First-principles data

Task: estimate the DD-RSH-CAM result for substitutional Mo on the Al site in cubic AlAs.
Answer: zero phonon line (hole capture at charge 0) 1.15 eV, relaxation energy (hole capture at charge 0) 0.27 eV, mean phonon energy (hole capture at charge 0) 33 meV, lower bound on the Huang Rhys factor (hole capture at charge 0) 8.3, classical barrier to nonradiative capture (hole capture at charge 0) 0.71 eV and emission peak if radiative (hole capture at charge 0) 0.88 eV

Task: estimate the rev-vdW-DF2 result for RhF6 on Al/Rh-terminated RhAl(110) in the presence of preadsorbed CH3 (5.9 × 10¹⁴ cm⁻²) (1.01 nm² cell) (remark: this method missed its lab check on clean surfaces; a pose with a barely broken bond is lower; an adsorbed state may be short-lived; it may split as it lands).
Answer: adsorption energy (negative if bound) -6.81 eV

Task: estimate the r2SCAN result for an In atom (neighbours O at 2.04, 2.09, 2.30 and 2.37 Å; H at 1.73 Å; nearest metal In at 3.34 Å; 1.73 Å from the defect) at an O vacancy holding two H (charge 0; as two H on metals; the missing O was bonded to 3 In; nearest metals In at 1.9 Å, In at 2.1 Å, In at 2.3 Å, In at 3.1 Å and Ga at 3.4 Å) in amorphous In-Ga-Zn oxide (In:Ga:Zn = 2:1:1) (remark: such values missed their lab check, which had only other elements; a learned potential made the glass).
Answer: quadrupole coupling C_Q of ¹¹⁵In -379 MHz and field-gradient asymmetry η 0.85

Task: estimate the r2SCAN result for an interstitial P atom in β-Si3N4 (charge +2, 1 unpaired electron).
Answer: on-site force constant of P (softest direction) 3.8 eV/Å², on-site force constant of P (intermediate direction) 11.6 eV/Å² and on-site force constant of P (stiffest direction) 13.5 eV/Å²

Task: estimate the r2SCAN+rVV10 result for an individual Ag adatom on the (2×1) reconstruction of Ge(100) with all dimer atoms singly H-terminated.
Answer: distance to the nearest Ge atom (at the easiest hop's saddle) 2.72 Å, height above the clean surface's outermost atom (at the easiest hop's saddle) -0.91 Å, Bader charge (at the easiest hop's saddle) 0.04 e and magnitude of its Hirshfeld spin moment (at the easiest hop's saddle) 0.40 μB

Task: estimate the r2SCAN ΔSCF on r2SCAN+rVV10 geometries result for a C atom (in C2H5OZn; bonded to 2 H, O and C) of the adsorbed product of the step O-ZnEt* + H2O2 → O-Zn(OEt)* + H2O (earlier: ZnEt2 binds at O-H and loses Et as C2H6) on hydroxylated wurtzite ZnO(0001) (5.6 bridging OH/nm²) (coverage 0.92 per nm²) (remark: its lab check passed, but had no case like this; the slab has an unscreened polarization field; the slab's own field lowers the top's lines by roughly 0.2 eV against the substrate's; the product may have lower forms).
Answer: core-level C 1s binding energy (from the vacuum level of the adsorbate-free surface, calibrated to one measured line) 289.32 eV

Q: What does rev-vdW-DF2 give for Ir in place of one Ru atom 4.6 Å below the Ru(10-10) surface?
A: The height of Ir above the clean surface's top atoms is -4.59 Å, the displacement of Ir from the lattice site is 0.00 Å, the distance from Ir to the nearest Ru is 2.66 Å, the Bader charge of Ir is -0.37 e and the largest displacement of a host atom is 0.01 Å.

Task: estimate the r2SCAN result for one impact of a neutral 25 eV Xe atom on reconstructed variant of F-bearing amorphous SiO2 (incident along the normal, aimed at a point 0.1 Å from the highest Si atom, on a line that passes 0.89 Å from F 0.8 Å above the top and 0.10 Å from Si 0.4 Å below the top, slab at 0 K) (remark: not checked against measurements; one trajectory, not a mean; a learned potential made the glass).
Answer: lasting energy change (of the relaxed slab and whatever left it, at rest, over the untouched slab and the free projectile) 5.32 eV

Q: What does r2SCAN+rVV10 give for Ta(NMe2)5 adsorbed on bare GaN(10-10) (coverage 0.55 per nm², intact) (remark: at best metastable, as a reacted form is lower in r2SCAN+rVV10)?
A: The shortest bond from adsorbate Ta to surface N is 2.21 Å, the shortest bond from adsorbate N to surface Ga is 2.01 Å, the largest change in Ta-N bond length on adsorption is 0.363 Å, the largest change in C-N bond length on adsorption is 0.043 Å and the largest change in C-H bond length on adsorption is 0.013 Å.

Q: What does RPBE//r2SCAN+rVV10 give for the reaction O-ZnEt* + H2O → O-Zn(OH)* + C2H6 (co-reactant's ligand exchange; following O-H* + ZnEt2 → O-ZnEt* + C2H6; the grafted Zn is bonded to one O and one OH of the surface) on hydroxylated rutile-phase SnO2(110) bearing 4.7 terminal and 4.7 bridging OH groups per nm² (1.29 nm² cell) (remark: not checked against measurements; other bonds change too; sensitive to the slab's thickness)?
A: The reaction energy (from the separated reactants to the separated products) is -0.68 eV, the reaction energy (from the separated reactants to the adsorbed products, before desorption) is -0.55 eV and the desorption energy of the gaseous product is -0.13 eV.

Q: What does r2SCAN on HSE06 geometries give for Zn on Al's site next to Zn on Al's site in wurtzite AlN in P63mc (charge 0, spin 1, about Cs symmetry, nucleus: N with 2 Al at 1.86 to 1.87 Å and 2 Zn at 1.98 to 2.20 Å, with the most spin) (remark: sensitive to the k-mesh; in a test radical the isotropic part was over 25% off the all-electron value)?
A: The isotropic ¹⁴N hyperfine coupling a is 18.8 MHz and the axial ¹⁴N hyperfine coupling b (A∥ = a + 2b) is 14.4 MHz.

Task: estimate the rev-vdW-DF2 on r2SCAN+rVV10 geometries result for one H2O molecule in ZrSiO4 in non-crystalline form (at one cell's lowest site, centred 2.42 Å from the nearest atom of the undisturbed glass, closest contact H to O 1.60 Å) (remark: not checked against measurements; a learned potential made the glass; bonds of the glass change; for the intact gas, which may also react with the glass).
Answer: solution energy (from the free gas, negative if bound) -1.06 eV

Q: What does r2SCAN give for MgZnO2 (Pmc21) with 6.25% of the Zn sites occupied by Sn (1.3×10²¹ cm⁻³) (ordered alloy, periodic array of neutral dopants, at the undoped r2SCAN lattice, no spin-orbit coupling) (remark: not checked against measurements; the conduction band edge is ill-defined)?
A: The shift on doping of the lowest level into which the conduction band edge splits is -1.278 eV, the spectral weight of the lowest level into which the conduction band edge splits is 38 %, the shift on doping of the second-lowest level into which the conduction band edge splits is 0.595 eV and the spectral weight of the second-lowest level into which the conduction band edge splits is 59 %.

Task: estimate the PBEsol on r2SCAN geometries result for an extra Mg atom in amorphous NbN (relaxed from the largest voids, mean over sites) (remark: the same calculation in r2SCAN missed its lab check; a learned potential made the glass; an estimate, as the glass settled further at some sites; the glass settled further at some sites; single hops understate the barrier to diffusion).
Answer: solution energy at the easiest hop's saddle (against bulk Mg) 1.43 eV

Q: What does HSE06 give for the H–S complex (H_i–S_O) in m-HfO2 (charge 0, spin 1/2, on the O site with 3 Hf at a mean 2.08 Å, about C1 symmetry, nucleus: O with 4 Hf at 2.14 to 2.28 Å, 4.58 Å from the atom with the most spin) (remark: this charge is never the stable one)?
A: The net p spin on the atom (in its PAW sphere) is 0.010 electrons.

Q: What does r2SCAN with semicore states give for an In atom (bonded to 6 O at 2.10 to 2.56 Å) in amorphous indium gallium oxide with an atomic In:Ga ratio of 3:1 (defect-free, quenched sample 5) (remark: such values missed their lab check, which had only other elements; a learned potential made the glass)?
A: The quadrupole coupling C_Q of ¹¹⁵In is 346 MHz.